TiSiC2 (P63mc)
functional: PET-OMat-S (machine-learned potential)
G_Hill: 75.07 GPa
E_VRH: 196.8 GPa
elastic constant C11: 317.4 GPa
elastic constant C12: 109.2 GPa
elastic constant C13: 90.05 GPa
elastic constant C33: 343.9 GPa

Fe₂Pt₃Ni₃ (P4mm, no. 99), under biaxial strain of +2% in the (001) plane
functional: DFT (PBEsol)
mean atomic volume: 12.7 Å3/atom